{"formula": "bare anatase TiO2(101)", "case": "Cl atom (bonded to Ta; 4.2 Å above the adsorbate-free surface's top heavy atom) of intact adsorbed TaCl5, coverage 0.86 per nm²", "xc": "PBEsol ΔSCF on r2SCAN+rVV10 geometries", "remark": "not checked against measurements", "Cl 2p3/2 core-electron binding-energy shift relative to molecular TaCl5 in the gas phase, Cl bound to Ta, mean over 5 atoms [eV]": -2.14}
{"formula": "NiCl adsorbed on Ni-terminated δ-Ni2Si(100) (axes b < a < c) precovered with 9.6 O per nm²", "case": "1.05 nm² cell", "xc": "rev-vdW-DF2", "remark": "the surface itself rearranges; the layer rearranges into a lower form than its reference; the layer has a lower arrangement that the search missed; may include a further rebuilding of the surface", "minimum Ni-Ni bond length between adsorbate and surface [Å]": 2.52, "nearest-neighbour Ni_ads–Si_surf distance [Å]": 2.75, "nearest-neighbour Cl_ads–Ni_surf distance [Å]": 2.32, "intra-adsorbate Ni–Cl bond length [Å]": 2.20}
{"formula": "HfO2:La,Si (P21/c monoclinic), La on 12.5% and Si on 6.25% of cation sites, compensating vacancies on 3.12% of O sites", "case": "no applied stress, one SQS realization with cell contents Hf26La4Si2O62", "xc": "HSE06 hybrid DFT", "remark": "the monoclinic phase is strongly distorted; a more distorted form of the stress-free monoclinic phase is lower", "direction-averaged clamped-strain static permittivity": 17.3, "lowest principal static κ at fixed strain": 15.6, "middle principal static relative permittivity at fixed strain": 16.8, "highest principal static relative permittivity at constant strain": 19.5}
{"formula": "La,Mo co-doped antipolar orthorhombic Pbca ZrO2 with 6.25% La and 3.12% Mo on the cation sites", "case": "no applied stress, one SQS realization with cell contents Zr29La2MoO64", "xc": "r2SCAN+rVV10", "mean atomic charge of La from Bader analysis [e]": 2.15, "mean atomic charge of Zr from Bader analysis [e]": 2.69, "mean atomic charge of Mo from Bader analysis [e]": 2.85, "mean atomic charge of O from Bader analysis [e]": -1.33}
{"formula": "cobalt monoaluminide (CoAl)", "sg": "Pm-3m", "case": "V_Co–He complex, He coordination: 8 Al + 6 Co", "xc": "r2SCAN meta-GGA", "remark": "run without spin, though r2SCAN would give the crystal moments", "minimum He-Al distance [Å]": 2.41, "minimum He-Co distance [Å]": 2.88, "off-center displacement of He from the vacancy at the nearest ideal Co site [Å]": 0.00}
{"formula": "rock-salt PbSe", "sg": "Fm-3m", "case": "Gd on Pb's site", "xc": "r2SCAN+rVV10", "gadolinium Bader net charge at a total defect charge of +1 [e]": 1.86}
{"formula": "an O vacancy with added N near the interface of amorphous Al2O3 on amorphous InGaZnO4", "case": "0.6 Å into the amorphous Al2O3 from interface 1", "xc": "TASK", "remark": "one site in one model; the passivant doesn't stay bonded at the defect; includes a wider rearrangement of the stack; its depth differs with its charge; the same calculation in HSE06 missed its lab check", "(+4/-1) charge transition level above the a-InGaZnO4 VBM [eV]": 1.00}
{"formula": "diamond (carbon)", "case": "complex formed by substitutional magnesium and substitutional boron (Mg(C)–B(C)), charge +1, spin 1, about C3v symmetry, nucleus: C with 4 C at 1.53 to 1.54 Å, 3.74 Å from the atom with the most spin, mean of 6 alike", "xc": "HSE06 hybrid DFT", "smallest-magnitude principal value of the ¹³C hyperfine tensor [MHz]": 1.47, "principal ¹³C hyperfine coupling constant of intermediate magnitude [MHz]": 1.60, "largest-magnitude principal value of the ¹³C hyperfine tensor [MHz]": 3.78, "core-polarization correction to the ¹³C Fermi-contact hyperfine coupling [MHz]": -0.59}
{"formula": "SiH3 adsorbed on Si-terminated IrSi(011) (axes b < a < c) precovered with 2.5 CH2CHCH2 per nm²", "case": "surface cell area 1.57 nm²", "xc": "rev-vdW-DF2", "remark": "this method missed its lab check on clean surfaces", "formation energy referenced to gas-phase SiH4 and H2 [eV]": -1.61}
{"formula": "an extra Pt atom in amorphous WSi2", "case": "relaxed from the largest voids, mean over sites", "xc": "r2SCAN meta-GGA", "remark": "a learned potential made the glass", "Pt Bader charge at the local minimum [e]": -1.56, "VB(Pt), relaxed site [Å3]": 20.5, "magnetic moment of Pt at rest [Bohr magnetons]": 0, "dNN of Pt at its relaxed site [Å]": 2.38}
{"formula": "amorphous Ga2O3", "case": "O atom (bonded to 3 Ga at 1.87 to 1.95 Å), defect-free quenched configuration #5", "xc": "HSE06 on r2SCAN geometries", "remark": "such values missed their lab check; a learned potential made the glass", "¹⁷O quadrupole coupling C_Q (eQV_zz/h) [MHz]": 5.71}
{"formula": "gaseous NbF4(NMe3)", "case": "name: tetrafluoro(trimethylamine)niobium", "xc": "ωB97M-V//ωB97X-D3(BJ)", "remark": "not checked against measurements", "AEA [eV]": 0.65}
{"formula": "B on Si's site with added H near the interface of pseudomorphic Si0.75Ge0.25 on Si(001)", "case": "0.7 Å into the Si from interface 1", "xc": "HISS", "remark": "one site in one model; not checked against measurements", "H binding energy Eb (free-atom reference, EF at the Si0.75Ge0.25 VBM, positive = bound) [eV]": 2.29, "Eb vs. free H atom (EF = Ev + Eg/2 in Si0.75Ge0.25, > 0 if bound) [eV]": 1.70, "Eb vs. free H atom (EF = Ec of Si0.75Ge0.25, > 0 if bound) [eV]": 1.11}
{"formula": "CHOH* dissociating to COH* + H* on Al/Cu-terminated η2-CuAl(001) (b < c < a)", "xc": "RPBE//rev-vdW-DF2", "remark": "not checked against measurements", "reaction energy with each species adsorbed separately [eV]": 1.08}
{"formula": "alpha-quartz silicon(IV) oxide", "case": "complex formed by gallium replacing silicon and gallium replacing silicon (Ga(Si)–Ga(Si)), charge -1, spin 1/2, about C1 symmetry, nucleus: O with 1 Si at 1.59 Å and 1 Ga at 1.78 Å, 2.84 Å from the atom with the most spin", "xc": "DD-PBE0 on HSE06 geometries", "¹⁷O Fermi contact term [MHz]": -5.18, "A_dip(¹⁷O) (A∥ = A_iso + 2A_dip) [MHz]": -2.54, "nuclear quadrupole coupling constant of ¹⁷O [MHz]": -4.90, "site spin magnetisation (Voronoi-cell integration) [electrons]": 0.012}
{"formula": "clean In0.5Ga0.5As(110)", "case": "O atom (bonded to C) of intact adsorbed CO, surface coverage 0.69 nm⁻²", "xc": "HSE06 ΔSCF on r2SCAN+rVV10 geometries", "remark": "its lab check passed, but had no case like this; the alloy is an ordered stand-in; less sure, as electrons probably drifted into a level that the hole pulls down", "O 1s BE (vs. E_vac of the adsorbate-free surface, one-point calibration to experiment) [eV]": 539.37}
{"formula": "aqueous-phase intermediate of Si-O bond breaking in cluster Si(OSiH3)(CH3)2-OSiH3 (low-k organosilicate model) by anionic H2PO4⁻", "case": "3 further explicit waters, etchant at 1 mol/L, associative path; at this point: adduct", "xc": "B3LYP-D4/C-PCM", "Si–O_LG distance (LG: leaving group) [Å]": 1.813}
{"formula": "Ta4N5", "sg": "I4/m", "case": "V_N–F complex, energetically preferred site on the nitrogen sublattice, fluorine adjacent to 4 Ta and 12 N", "xc": "r2SCAN+rVV10 on rescaled r2SCAN geometries", "remark": "not checked against measurements; includes the vacancy's move to another kind of site", "interstitial F–vacancy binding energy without zero-point correction (positive = attractive) [eV]": 3.00, "zero-point-corrected vacancy binding energy E_bind of interstitial F (ZPE from r2SCAN, positive when binding is favorable) [eV]": 3.03}
{"formula": "interstitial H near the interface of Hf0.5Zr0.5O2/SiO2 on Si(001)", "case": "1.3 Å into the amorphous SiO2 from interface 1, the upper (001) face of Si against SiO2, bonded to 1 Si at charge +1, bonded to 1 Si at charge -1", "xc": "HISS", "remark": "one site in one model; its rebonding leaves an atom further out short of a bond; not converged with the cell's size; its depth differs with its charge; the same calculation in HSE06 missed its lab check", "effective correlation energy U_eff at charge state 0 [eV]": 0.50}
{"formula": "amorphous gallium zinc oxide with an atomic Ga:Zn ratio of 5:1", "case": "O atom (bonded to 2 Ga and 2 Zn; to 2 Ga and 1 Zn without the defect; 2.45 Å from the defect) at interstitial H (charge -1; as a hydroxyl; nearest metals Zn at 2.5 Å, Ga at 2.5 Å, Ga at 2.5 Å, Ga at 2.6 Å and Ga at 2.8 Å)", "xc": "LAK on r2SCAN geometries", "remark": "such values missed their lab check; a learned potential made the glass; metals trap two of the electrons; includes a lasting rearrangement of the glass", "¹⁷O quadrupole coupling C_Q (eQV_zz/h) [MHz]": -2.71}
{"formula": "interstitial O near the interface of Al2O3 on Ga-terminated GaAs(001)", "case": "1.0 Å into the amorphous Al2O3 from interface 2, the lower cation-terminated (001) face of GaAs against Al2O3, bonded to 1 Al + 2 Ga at charge +2, bonded to 1 Al + 2 Ga at charge -2", "xc": "HSE06 hybrid DFT", "remark": "one site in one model; shallow levels aren't counted; includes a wider rearrangement of the stack; the defect moves or rebonds away from this site; its depth differs with its charge", "stable charge state at the VBM of GaAs [e]": 2, "most stable defect charge when the Fermi energy is at the bottom of the GaAs conduction band [e]": -2}
{"formula": "CH3CH(CH3)OH* dissociation to CH3CH(CH3)O* and H* on the Ir(111) surface at a Cp precoverage of 1.9 nm⁻²", "case": "surface cell area 1.61 nm²", "xc": "optB88-vdW//rev-vdW-DF2", "remark": "the same calculation in rev-vdW-DF2 missed its lab check on clean surfaces' barriers; the layer has a lower arrangement that the search missed; it binds differently on the clean surface; the clean surface's cell may differ in width", "change in apparent activation energy relative to the clean surface, both measured from the gas phase [eV]": 0.00}
{"formula": "surface reaction MoBr2_ad → MoBr_ad + Br_ad on Si-terminated MoSi2(112) (tetragonal phase) in the presence of 12.1 coadsorbed O per nm²", "case": "surface cell area 1.24 nm²", "xc": "r2SCAN+rVV10//rev-vdW-DF2", "remark": "this method puts whole depositions too far uphill; the surface itself rearranges; a bond is so stretched that an adsorbate may be little more than its pieces; the layer rearranges into a higher form than its reference, and a lower one may exist; the layer has a lower arrangement that the search missed; may include a further rebuilding of the surface", "reaction energy with each species adsorbed separately [eV]": -0.74}
{"formula": "CH3* + O* → CH2* + OH* on Rh(100)", "xc": "r2SCAN+rVV10//rev-vdW-DF2", "remark": "not checked against measurements", "reaction energy with each species adsorbed separately [eV]": -0.30}
{"formula": "monoclinic zirconium(IV) oxide", "case": "cobalt replacing zirconium (Co(Zr)), charge -2, spin 3/2, about C1 symmetry, nucleus: Co with 6 O at 2.06 to 2.32 Å, part of the defect and with the most spin", "xc": "DD-PBE0 on HSE06 geometries", "remark": "not checked against measurements", "e²Qq/h (⁵⁹Co) [MHz]": 63.7}
{"formula": "stibnite diantimony trisulfide", "case": "hafnium replacing antimony (Hf(Sb)), at the 4c position, 5 × S at ⟨d⟩ = 2.70 Å", "xc": "DD-RSH-CAM", "minimum Hf–S interatomic distance in charge state +1 [Å]": 2.49, "off-center distance of the Hf dopant, charge state +1 [Å]": 0.13, "minimum Hf–S interatomic distance in charge state -1 [Å]": 2.59, "off-center distance of the Hf dopant, charge state -1 [Å]": 0.32}
{"formula": "reaction MoHCp(CO)3* → MoH(cyclo[CCHCHCHCH])(CO)3* + H* on Mo(110) precovered with 11.4 O per nm²", "case": "surface cell area 1.75 nm²", "xc": "harmonic transition-state theory on RPBE//rev-vdW-DF2", "remark": "a bond is so stretched that an adsorbate may be little more than its pieces; it may split as it lands; the layer has a lower arrangement that the search missed; the barrier may be far too high, as the path may not begin at the reactant's lowest pose; may be too fast, as any rise to the separated fragments isn't counted", "log10 k_fwd (s⁻¹) at 200 °C": -13.2, "log10 k_fwd (s⁻¹) at 300 °C": -8.7, "log10 k_fwd (s⁻¹) at 400 °C": -5.5}
{"formula": "hydroxylated (0001) surface of α-Al2O3 with a bridging OH density of 15.3 nm⁻²", "case": "surface O atom (bonded to 2 Al, and to Hf of the adsorbate; accepting an H bond from O; level with the adsorbate-free surface's top heavy atom) beside the adsorbed product of the step O-H* + Hf(NEtMe)4 → O-Hf(NEtMe)3* + HNEtMe, surface coverage 0.73 nm⁻²", "xc": "HSE06 ΔSCF on r2SCAN+rVV10 geometries", "remark": "its lab check passed, but had no case like this; the product may have lower forms", "EB(O 1s) − EB(substrate O 1s) [eV]": -0.75}
{"formula": "amorphous Ga-Zn oxide (Ga:Zn = 1:1)", "case": "O atom (bonded to 1 Ga and 3 Zn; 2.73 Å from the defect) (the higher in shift of 2 such) at an O vacancy (charge +2; the missing O was bonded to 2 Ga and 2 Zn; nearest metals Ga at 1.8 Å, Ga at 2.0 Å, Zn at 2.1 Å, Zn at 2.6 Å and Zn at 3.4 Å)", "xc": "r2SCAN meta-GGA", "remark": "not checked against measurements; a learned potential made the glass; without the cell's charged background, about 0.2 eV higher per unit of positive charge; with the core hole its sign may differ", "initial-state O 1s core-level binding energy shift relative to the O average in the defect-free film [eV]": 0.59, "initial-state ΔBE(O 1s) vs. the same atom without the defect [eV]": 0.42}
{"formula": "O vacancy with added H and OH near the interface of HfO2/SiO2 on Si(001)", "case": "located 0.1 Å into the amorphous SiO2 film from interface 1, the upper (001) silicon surface", "xc": "HSE06 hybrid DFT", "remark": "one site in one model; a lower structure may be missing; not checked against measurements", "binding energy (positive if bound) relative to a free H atom and a free OH radical (charge 0 before and after) [eV]": 5.93, "binding energy (positive if bound) relative to a free H atom and a free OH radical (Fermi level at the VBM of Si) [eV]": 5.93, "binding energy (positive if bound) relative to a free H atom and a free OH radical (Fermi level at mid-gap of Si) [eV]": 5.93, "binding energy (positive if bound) relative to a free H atom and a free OH radical (Fermi level at the CBM of Si) [eV]": 5.93}
{"formula": "amorphous In-Ga oxide (In:Ga = 3:1)", "case": "In atom (bonded to 5 O; to 6 O without the defect; 3.23 Å from the defect) at interstitial H (charge +1; as a hydroxyl; nearest metals In at 2.6 Å, In at 2.6 Å, In at 2.6 Å, In at 2.8 Å and In at 3.2 Å)", "xc": "r2SCAN meta-GGA", "remark": "not checked against measurements; a learned potential made the glass; includes a lasting rearrangement of the glass; without the cell's charged background, about 0.2 eV higher per unit of positive charge; with the core hole its sign may differ", "initial-state In 1s core-level binding energy shift relative to the In average in the defect-free film [eV]": 0.42, "initial-state ΔBE(In 1s) vs. the same atom without the defect [eV]": 0.01}
{"formula": "amorphous In-Ga oxide (In:Ga = 1:5)", "case": "O atom (bonded to 3 Ga; 2.63 Å from the defect) at interstitial H (charge -1; as H on metal; nearest metals Ga at 1.6 Å, Ga at 2.1 Å, In at 2.9 Å, Ga at 3.0 Å and Ga at 3.0 Å)", "xc": "r2SCAN meta-GGA", "remark": "not checked against measurements; a learned potential made the glass; usually not the lowest form at this charge; without the cell's charged background, about 0.2 eV higher per unit of positive charge; with the core hole its sign may differ", "initial-state O 1s core-level binding energy shift relative to the O average in the defect-free film [eV]": 0.27, "initial-state ΔBE(O 1s) vs. the same atom without the defect [eV]": -0.03}